Simulation summary

α-cristobalite SiO2(101) with 4.9 F atoms per nm², ligand transfer F* + ZrCl4 → Cl* + ZrFCl3, which hands Cl to a top Si atom (originally bonded to 3 O and 1 F), 1.63 nm² supercell
functional: transition-state theory on RPBE//r2SCAN+rVV10
remark: r2SCAN+rVV10 missed its lab check on barriers; a higher saddle may lie on the way
log10 of the gas-surface reaction rate per open site in s⁻¹ at 1 Torr and 150 °C, gas phase as the initial state: -21.0
log10 of the gas-surface reaction rate per open site in s⁻¹ at 1 Torr and 250 °C, gas phase as the initial state: -16.9
log10 of the gas-surface reaction rate per open site in s⁻¹ at 1 Torr and 350 °C, gas phase as the initial state: -14.2

otherwise hydrogen-terminated Ge(001) 2x1 surface, reaction Sb(CH3)3(g) → Sb(CH3)2* + CH3* (dissociative adsorption) at the two atoms of one dimer (bare Ge and bare Ge), 2.56 nm² supercell
functional: transition-state theory on HSE06-D3(BJ)//r2SCAN+rVV10 with a ωB97M-V cluster correction
remark: r2SCAN+rVV10 missed its lab check on barriers; one fragment hasn't reached its own site
common logarithm of the barrier-crossing frequency per free site, in s⁻¹, from the gas at 1 Torr and 400 °C: -1.1
common logarithm of the barrier-crossing frequency per free site, in s⁻¹, from the gas at 1 Torr and 500 °C: -0.8
base-10 logarithm of the rate constant (s⁻¹) at 300 °C, with the adsorbed state as the initial state: -2.5
base-10 logarithm of the rate constant (s⁻¹) at 400 °C, with the adsorbed state as the initial state: -0.3
base-10 logarithm of the rate constant (s⁻¹) at 500 °C, with the adsorbed state as the initial state: 1.4

β-Si3N4(0001) functionalized with 6.0 NH2 and 6.0 NH per square nanometer, reaction N-H* + SiH3Me → N-SiH2Me* + H2 (first ligand exchange), cell area 1.50 nm²
functional: transition-state theory on HSE06-D3(BJ)//r2SCAN+rVV10 with a CCSD(T) cluster correction
remark: r2SCAN+rVV10 missed its lab check on barriers
common logarithm of the reaction rate in s⁻¹ per open site under 1 Torr of reactant gas at 100 °C: -14.5
common logarithm of the reaction rate in s⁻¹ per open site under 1 Torr of reactant gas at 200 °C: -11.0
common logarithm of the reaction rate in s⁻¹ per open site under 1 Torr of reactant gas at 300 °C: -8.8
common logarithm of the reaction rate in s⁻¹ per open site under 1 Torr of reactant gas at 400 °C: -7.1
log_10 k(100 °C) for barrier crossing by the adsorbed reactant (k in s⁻¹): -8.8
log_10 k(200 °C) for barrier crossing by the adsorbed reactant (k in s⁻¹): -4.6

H-covered Si(001)-(2×1) with rebonded SB step edges, apart from the reacting sites, reaction Ge2H6(g) → Ge2H5* + H* (dissociative adsorption) at the two atoms of the upper terrace's last dimer (bare Si and bare Si), 4.73 nm² supercell
functional: transition-state theory on HSE06-D3(BJ)//r2SCAN+rVV10 with a ωB97M-V cluster correction
remark: r2SCAN+rVV10 missed its lab check on barriers
common logarithm of the barrier-crossing frequency per free site, in s⁻¹, from the gas at 1 Torr and 400 °C: 2.5
common logarithm of the barrier-crossing frequency per free site, in s⁻¹, from the gas at 1 Torr and 600 °C: 2.2
common logarithm of the barrier-crossing frequency per free site, in s⁻¹, from the gas at 1 Torr and 800 °C: 2.1
common logarithm of the barrier-crossing frequency per free site, in s⁻¹, from the gas at 1 Torr and 1000 °C: 2.1
base-10 logarithm of the rate constant (s⁻¹) at 400 °C, with the adsorbed state as the initial state: 10.4
base-10 logarithm of the rate constant (s⁻¹) at 600 °C, with the adsorbed state as the initial state: 10.8